Simulation summary

Crystal & Space group & Functional & Result \\
\hline
Al$_{4}$RhRu$_{3}$ & Pmmm & DFT (PBEsol) & lowest optical phonon at the zone centre (negative if imaginary) 106.5 cm⁻¹; electron-phonon coupling constant λ 0.303; electrons' mean free path at 300 K 9.529 nm \\
SrCaAg2P2 & P-3m1 & MS2 & calculated smallest direct gap 0.360 eV \\